Calculated properties

- Ce2AsSe in P4/mmm, #123: r²SCAN+rVV10 (remark: the magnetic order is undecided) maximum magnetic moment on an individual atom 1.04 Bohr magnetons, net magnetization 0.00 T, absolute DOS spin polarization at E_F 0.0 %, E(lowest non-FM order) − E(FM) -3.3 meV per magnetic atom